Crystal; Symmetry; Case; Theory; Remark; Result
bare TiN(100); -; "reaction MoOF4 → MoOF3* + F* at a full inhibitor layer of butanethiol (bound by BuSH → C4H9S* + ½ H2; 5.6 per nm²), less one molecule per cell,, 1.78 nm² cell, gas at 10 Pa"; transition-state theory on r2SCAN+rVV10; "not checked against measurements; from a constrained structure, not a true saddle; the adsorbed precursor is ionized, so this holds only at about one per cell; the inhibitors move aside, over an unknown barrier; the reference layer relaxed to a lower form; the top may be a constrained point on the way into the layer; with estimated vibrations"; "Arrhenius activation energy of the reaction from the adsorbed state (400 °C) 0.09 eV; log10 of the prefactor of the reaction from the adsorbed state in s⁻¹ (400 °C) 12.2; log10 of the rate constant of the reaction from the adsorbed state in s⁻¹ (400 °C) 11.5; log10 of the forward rate per site in s⁻¹, ignoring the reverse reaction (400 °C) 4.1"
an O vacancy in amorphous InGaZnO4; -; -; HSE; "a learned potential made the glass; not checked against measurements"; standard deviation over samples of the long-range migration barrier from the deepest site (charge +2) 0.14 eV
HF on the fluorinated (001) surface of monoclinic HfO2 carrying 7.6 bridging F atoms per nm²; -; coverage 0.95 per nm², reacted: split into F (on Hf) and H (on O), 1 F-H bond opened; ωB97M-V//r2SCAN+rVV10; "not checked against measurements; one of several forms of this termination; the surface is metastable, as it has a lower form"; reactive adsorption energy from the gas (negative if exothermic) -1.66 eV
reaction WH2F3(g) + e⁻ → WH2F2(g) + F⁻(g); -; -; PBE0-D3(BJ)//ωB97X-D3(BJ); "not checked against measurements; a ground state's spin is unsure"; thermochemical threshold energy at 0 K 1.46 eV
SiH3(NiPr2) adsorbed on θ-TaN(0001) whose next N layer is fully replaced by NH; -; molecular adsorption, coverage 1.12 nm⁻²; vdW-DF2; "not checked against measurements; an idealized termination"; adsorption energy (negative if bound) -0.58 eV
gaseous MoCl2(NCMe); -; name: (acetonitrile)dichloromolybdenum; ωB97M-V//ωB97X-D3(BJ); the singlet is spin-contaminated, so the true gap is probably about twice this; electronic energy of the singlet relative to the triplet 0.31 eV
2% biaxially tensile-strained free-standing ML 2H-WSe2 containing one C_Se defect; -; -; dielectric-dependent range-separated hybrid r2SCAN; -; "most stable charge with Fermi level in mid gap 0.00 e; highest stable charge 0.00 e; lowest stable charge -1 e"
diamond cubic Si; Fd-3m; O on Si's site, charge 0, atom: O with 2 Si at 1.69 Å, part of the defect; r2SCAN ΔSCF; "such values missed their lab check; one k-point can split like atoms by about 0.3 eV"; "core-level O 1s binding-energy shift (relative to interstitial O at charge 0) 0.17 eV; initial-state part of the O 1s shift (relative to interstitial O at charge 0) 0.56 eV; final-state (screening) part of the O 1s shift (relative to interstitial O at charge 0) -0.39 eV"